Simulation summary

- a free-standing (010) film of 6 cation layers cut from monoclinic (P21/c) HfO2, with 2 HCl taken up on each face per 26 Å² cell: r²SCAN+rVV10 (remark: not checked against measurements) σ_surf along the 5.09 Å cell vector (tension-positive convention) -3.46 N/m, surface stress component perpendicular to the 5.09 Å axis (positive in tension) -2.63 N/m, magnitude of the surface shear stress along the 5.09 Å cell edge 0.53 N/m